- InGaZnO<sub>4</sub> quenched into the amorphous state at 270 K ps⁻¹, In atom (bonded to 4 O; 3.65 Å from the defect) at an O vacancy (charge 0; the missing O was bonded to 1 In, 2 Ga and 1 Zn; nearest metals In at 1.2 Å, Ga at 1.7 Å, Ga at 2.3 Å, Zn at 2.6 Å and In at 3.6 Å): LAK on r2SCAN geometries (remark: such values missed their lab check, which had only other elements; a learned potential made the glass) ¹¹⁵In quadrupolar coupling constant C_Q 192 MHz